Calculated properties

With r2SCAN, we obtain for the monoclinic Pd$_3$Se$_4$(110) surface [C2/m] (thickness t = 10.9 Å) a γ$_{surf}$ of 0.5 J/m2. Calculations on monoclinic AgYSrSe$_3$ [P2$_1$/m] with r2SCAN yield an electron effective mass of 0.45 m_0.